transition-state theory on r2SCAN+rVV10 predicts that Mo(CO)6 adsorbed on a full inhibitor layer of trimethoxy(phenyl)silane (bound by SiPh(OMe)3 + H* → SiC8H11O2* + CH4O; 1.8 per nm²), less one molecule per cell, on amorphous Al2O3 with 7.2 OH per 100 Å² of surface (1.11 nm² cell) (remark: not checked against measurements; one patch of a glass that a learned potential made; the slab has a lower form; with estimated vibrations) has an Arrhenius activation energy of molecular desorption at 250 °C of 0.75 eV, a log₁₀ of the Arrhenius prefactor for desorption of the intact molecule, in s⁻¹, at 250 °C of 17.4, a base-10 logarithm of the rate constant for desorption of the intact molecule in s⁻¹ at 150 °C of 8.4, a base-10 logarithm of the rate constant for desorption of the intact molecule in s⁻¹ at 250 °C of 10.1 and a base-10 logarithm of the rate constant for desorption of the intact molecule in s⁻¹ at 350 °C of 11.3.
transition-state theory on rev-vdW-DF2//r2SCAN+rVV10 predicts that MoO2Cl2 adsorbed on a full inhibitor layer of (dimethylamino)trimethylsilane (bound by SiMe3(NMe2) + H* → SiC3H9* + C2H7N; 3.1 per nm²), less one molecule per cell, on hydroxylated m-HfO2(-111) (2.3 terminal OH/nm², 2.3 bridging OH/nm²) (1.31 nm² cell, gas at 10 Pa) (remark: not checked against measurements; the reference layer relaxed to a lower form; with estimated vibrations) has a base-10 logarithm of the equilibrium fractional coverage of the intact adsorbate at 400 °C, without reactions of -2.4.
r2SCAN+rVV10 gives the reaction Mo(MeCp)(CO)2(NO) → O* + C8H7MoNO2* (Mo(MeCp)(CO)2(NO) = dicarbonyl(methylcyclopentadienyl)(nitrosyl)molybdenum) at a full inhibitor layer of aniline (bound by aniline → C6H6N* + ½ H2; 4.5 per nm²), less one molecule per cell, on clean (100)-oriented TiN surface (1.78 nm² cell) (remark: not checked against measurements; other bonds change too) a ΔE, separated reactants → adsorbed products of -3.51 eV.
rev-vdW-DF2//r2SCAN+rVV10 gives MoCl5 adsorbed on a full inhibitor layer of imidazole (bound by imidazole → C3H3N2* + ½ H2; 6.1 per nm²) on clean W(110) surface (1.48 nm² cell) (remark: not checked against measurements; the adsorbed precursor is ionized, so this holds only at about one per cell) a molecular adsorption energy (negative if bound) of -2.84 eV.
optB88-vdW//r2SCAN+rVV10 gives the reaction O-H* + Ru(cymene)(chd) → O-Ru(cymene)(chd·H)* (Ru(cymene)(chd) = (1,3-cyclohexadiene)(p-cymene)ruthenium) on wz-CoO(0001) with 5.7 bridging OH nm⁻², as a model of the native oxide on cobalt (1.40 nm² cell) (remark: not checked against measurements; this method nearly closes the oxide's gap) a ΔE, separated reactants → adsorbed products of -1.05 eV.
transition-state theory on r2SCAN+rVV10 gives H2 adsorbed on Si(100)-(2×1), with one H on each dimer atom, carrying the product of Si-H* + Ru(tmm)(CO)3 → Si-Ru(CO)3(tmm·H)* (1.18 nm² cell, gas at 10 Pa) (remark: not checked against measurements; the precursor's own reaction is doubtful) a base-10 logarithm of the equilibrium fractional coverage of the intact adsorbate at 250 °C, without reactions of -7.1.
optB88-vdW//r2SCAN+rVV10 gives the reaction Ru(acac)3 → Ru(acac)2* + acac* (Ru(acac)3 = tris(acetylacetonato)ruthenium) at a full inhibitor layer of bis(dimethylamino)dimethylsilane (bound by SiMe2(NMe2)2 → SiC6H17N2* + ½ H2; 1.9 per nm²), less one molecule per cell, on clean Ru(0001) surface (1.57 nm² cell) (remark: not checked against measurements) a ΔE, separated reactants → adsorbed products of -1.39 eV.
r2SCAN+rVV10 predicts that the reaction Si-H* + Ru(PhEt)(Et-chd) → Si-Ru(PhEt)(Et-chd·H)* (Ru(PhEt)(Et-chd) = (1-ethyl-1,4-cyclohexadiene)(ethylbenzene)ruthenium) on (101) surface of α-cristobalite SiO2 with 4.9 Si–H bonds per nm² (1.63 nm² cell) (remark: not checked against measurements) has a reaction energy to the adsorbed products relative to the separated reactants (annealed surface) of -0.52 eV.
transition-state theory on optB88-vdW//r2SCAN+rVV10 gives the reaction N-H* + CCTBA → N-Co2(CO)6(C6H10·H)* (with further changes of bonds; CCTBA = dicobalt hexacarbonyl tert-butylacetylene) on a-Si3N4 with an areal density of 4.3 per nm² for NH2 and 4.3 per nm² for NH (1.16 nm² cell, gas at 10 Pa) (remark: r2SCAN+rVV10 missed its lab check on sticking probabilities; a higher saddle may lie on the way; a lower path may exist; a lower, reacted state exists; its edge-sharing tetrahedra may be unusually reactive; one patch of a glass that a learned potential made; the slab has a lower form; with estimated vibrations) a log10 of the first-order rate constant for reaction of the adsorbed species, in s⁻¹, at 250 °C of -6.4.
transition-state theory on optB88-vdW//r2SCAN+rVV10 gives the reaction Hf(NMe2)4 → Hf(NMe2)3* + NMe2* (Hf(NMe2)4 = tetrakis(dimethylamido)hafnium) at a full inhibitor layer of butanethiol (bound by BuSH → C4H9S* + ½ H2; 6.5 per nm²), less one molecule per cell, on bare NiAl(110) (0.92 nm² cell, gas at 10 Pa) (remark: not checked against measurements; a lower path may exist; a product has no bond to the surface, and might desorb; a surface atom is drawn up, over an unknown barrier; an inhibitor lifts off the surface, over an unknown barrier; an unconfirmed saddle; includes a rearrangement of the surface; the inhibitors move aside, over an unknown barrier; the reference layer relaxed to a lower form; with estimated vibrations) a log10 of the reverse rate constant in s⁻¹ at 250 °C of 8.4.
r2SCAN+rVV10 gives MoO2Cl2 adsorbed on a full inhibitor layer of pinacolborane (bound by HBpin → BC6H12O2* + ½ H2; 2.6 per nm²), less one molecule per cell, on bare Mo(110) (1.54 nm² cell) a shortest oxygen–molybdenum distance, from the molecule to the surface of 2.06 Å, a nearest molecule-to-surface Mo-Mo distance of 2.32 Å, an elevation of the precursor's Mo above the highest non-hydrogen atom of the undisturbed layer of -3.4 Å and an adsorbate net charge from Bader analysis of -2.34 e.
r2SCAN+rVV10 predicts that the reaction HfCl4 → HfCl3* + Cl* at a full inhibitor layer of octylphosphonic acid (bound by OctPO3H2 → PC8H18O3* + ½ H2; 5.4 per nm²), less one molecule per cell, on bare Cu(111) (1.48 nm² cell) (remark: not checked against measurements; from a constrained structure, not a true saddle; the inhibitors move aside, over an unknown barrier; the reference layer relaxed to a lower form; the top may be a constrained point on the way into the layer) has a ΔE‡ relative to the separated reactants of 1.02 eV and a shift of the transition-state energy by the inhibitor, inhibited less uninhibited surface, each at its best site of 2.14 eV.
rev-vdW-DF2//r2SCAN+rVV10 predicts that the reaction O-H* + MoO2Br2 → O-MoO2Br* + HBr on disordered RuO2 layer on Ru(0001), with 3.8 OH per nm² (a model of ruthenium's native oxide) (1.57 nm² cell) (remark: not checked against measurements; its electronic state is in doubt; one patch of a glass that a learned potential made; the product isn't quite the equation's) has a ΔE, separated reactants → adsorbed products of -0.86 eV and an overall reaction energy, separated reactants to separated products of -0.29 eV.
optB88-vdW//r2SCAN+rVV10 gives the reaction RuO4 → Ru* + O* + O* + O* + O* (in which further bonds part too) on clean Ta(110) surface (1.23 nm² cell) (remark: r2SCAN+rVV10 missed its lab check on barriers; a higher saddle may lie on the way; a structure isn't fully relaxed; other bonds change too) a ΔE‡ relative to the separated reactants of -12.89 eV and a largest on-path barrier, referenced to a local minimum along the path of 0.00 eV.
transition-state theory on rev-vdW-DF2//r2SCAN+rVV10 predicts that dichlorobis(cyclopentadienyl)hafnium adsorbed on clean Co(0001) surface (0.84 nm² cell) (remark: this method missed its lab check on desorption; crowded by its periodic images; the adsorbed molecule has a nearly broken bond) has an Arrhenius activation energy of molecular desorption at 250 °C of 1.73 eV, a base-10 logarithm of the rate constant for desorption of the intact molecule in s⁻¹ at 150 °C of -2.6, a base-10 logarithm of the rate constant for desorption of the intact molecule in s⁻¹ at 250 °C of 1.4, a base-10 logarithm of the rate constant for desorption of the intact molecule in s⁻¹ at 350 °C of 4.1 and a base-10 logarithm of the rate constant for desorption of the intact molecule in s⁻¹ at 450 °C of 6.0.
transition-state theory on r2SCAN+rVV10 gives tetrakis(dimethylamido)hafnium adsorbed on a full inhibitor layer of 3-hexyne (bound by hexyne → C6H9* + ½ H2; 3.2 per nm²), less one molecule per cell, on bare cubic TaN(100), distorted (1.54 nm² cell, gas at 10 Pa) (remark: not checked against measurements; its electronic state is in doubt; the ideal slab's distortion is peculiar to this cell; with estimated vibrations) a base-10 logarithm of the equilibrium fractional coverage of the intact adsorbate at 250 °C, without reactions of -5.4.
transition-state theory on r2SCAN+rVV10 predicts that the reaction O-H* + HfCl4 → O-HfCl3* + HCl at a full inhibitor layer of (dimethylamino)trimethylsilane (bound by SiMe3(NMe2) + H* → SiC3H9* + C2H7N; 2.3 per nm²), less one molecule per cell, on rutile SnO2(110) with 4.7 nm⁻² terminal OH and 4.7 nm⁻² bridging OH (1.29 nm² cell, gas at 10 Pa) (remark: not checked against measurements; an unconfirmed saddle; sensitive to the slab's thickness; with estimated vibrations) has an E_a(from adsorbed state, 250 °C) in the Arrhenius rate law of 0.84 eV, a log10(ν / s⁻¹) of the reaction out of the adsorbed state at 250 °C of 13.1, a log10 of the first-order rate constant for reaction of the adsorbed species, in s⁻¹, at 250 °C of 5.0, a log10 of the reverse rate constant in s⁻¹ at 250 °C of 10.7 and a log10 of the reaction probability per surface collision at 250 °C of 0.0.
rev-vdW-DF2//r2SCAN+rVV10 predicts that the reaction C2H5O* → C2H4O + H* at a full inhibitor layer of ethanol (bound by EtOH → C2H5O* + H*; 5.1 per nm²) on bare C54-TiSi2(001) (1.57 nm² cell) (remark: r2SCAN+rVV10 missed its lab check on layers' densities and losses; a lower path may exist; the slab has a lower form) has an activation energy of 1.63 eV and a largest on-path barrier, referenced to a local minimum along the path of 1.64 eV.